Simulation summary

According to ωB97M-V/SMD//B3LYP-D4 with no outer waters, the aqueous conversion of [Fe(NH3)3(H2O)3]³⁺ (octahedral, sextet) to [Fe(NH3)3(H2O)4]³⁺ (capped octahedral, sextet) (balanced by liquid water) (remark: not checked against measurements) has a standard Gibbs energy difference (products − reactants) at 25 °C of 43.7 kJ/mol.
According to harmonic transition-state theory on r2SCAN+rVV10//rev-vdW-DF2, the decomposition of chemisorbed or physisorbed SiH2Cl to surface-bound SiHCl and H on Co/Si-terminated CoSi(100) (remark: the same calculation in rev-vdW-DF2 missed its lab check on barriers; the slab's lower magnetic state isn't used) has a log10 of the rate constant of the forward reaction in s⁻¹ at 200 °C of 10.5, a log10 of the rate constant of the forward reaction in s⁻¹ at 300 °C of 11.1 and a log10 of the rate constant of the forward reaction in s⁻¹ at 400 °C of 11.5.
According to ωB97M-V//r2SCAN+rVV10, the reaction GeH4(g) + H* → GeH3* + H2(g) (exchange with a surface group; the molecule's Ge atom gives one of its own H atoms to the leaving group, and takes the surface's) at a surface Si atom on H-covered Si0.5Ge0.5(001)-2×1, strained to the lattice of Si (−2.0%) (2.36 nm² cell) (remark: not checked against measurements; one random arrangement of the alloy) has an energy of adsorption before reaction, with negative values for bound states of -0.28 eV, a reaction energy after desorption of the gaseous product, relative to the separated reactants of -0.26 eV, a product-complex energy relative to the separated reactants (products adsorbed, not yet desorbed) of -0.32 eV and a desorption energy of the gaseous product of 0.06 eV.
According to LAK on r2SCAN geometries, an O atom (bonded to 2 In, 1 Ga and 1 Zn; 2.53 Å from the defect) at an O vacancy holding two H (charge 0; as two H on metals; the missing O was bonded to 2 In and 2 Zn; nearest metals Zn at 2.1 Å, In at 2.2 Å, Zn at 2.6 Å, In at 3.2 Å and Ga at 3.4 Å) in InGaZnO4 (amorphous, low density, 5.24 g/cm³) (remark: such values missed their lab check; a learned potential made the glass; includes a lasting rearrangement of the glass) has an electric quadrupole coupling constant C_Q of the O-17 nucleus of 0.80 MHz.
At the HSE06 on r2SCAN geometries level, an In atom (bonded to 5 O; 3.81 Å from the defect) at an O vacancy (charge +2; the missing O was bonded to 4 In; nearest metals In at 2.0 Å, In at 2.2 Å, In at 2.5 Å, Ga at 3.2 Å and In at 3.5 Å) in amorphous indium-gallium oxide (1:2 In:Ga) (remark: such values missed their lab check, which had only other elements; a learned potential made the glass; includes a lasting rearrangement of the glass; the sign means little, as η is near 1) shows a ¹¹⁵In quadrupole coupling C_Q (eQV_zz/h) of 213 MHz.
According to r2SCAN+rVV10, the reaction AlMe2(OiPr) → AlMe(OiPr)* + Me* (AlMe2(OiPr) = isopropoxodimethylaluminium) at a full inhibitor layer of acetylacetone (enol) (bound by Hacac → C5H7O2* + ½ H2; 2.7 per nm²), less one molecule per cell, on bare Cu(111) (1.48 nm² cell) (remark: not checked against measurements; a lower path may exist; from a constrained structure, not a true saddle; the inhibitors move aside, over an unknown barrier) has a ΔETS (vs. separated reactants) of -1.07 eV, an activation barrier relative to the adsorbed state of 0.77 eV and an increase in TS energy caused by the inhibitor, relative to the uninhibited surface, each at its best site of 0.16 eV.
At the DFT-r2SCAN level, polar o-ZrO2 co-doped on the cation sublattice with Lu (3.12%) and Ta (3.12%) (stress-free, one quasi-random Zr30LuTaO64 cell, uniform polarization reversal through the tetragonal structure) (remark: the same calculation in r2SCAN+rVV10 missed its lab check; real films switch at far lower fields) shows a theoretical intrinsic coercivity from the steepest slope of the polarization-reversal path, forward of 10.3 MV/cm and a backward-switching intrinsic Ec, from the steepest gradient of the energy–polarization path of 10.3 MV/cm.
At the DFT-HSE06 level, C-site F in 4H-silicon carbide (on the quasi-cubic site of C, net spin 1 μB at charge 0 and 0 μB at charge -1, in a metastable form at charge -1) shows a ΔQ (0/-1) of 1.27 amu^½ Å and a largest atomic displacement between the 0 and -1 charge states of 0.19 angstrom.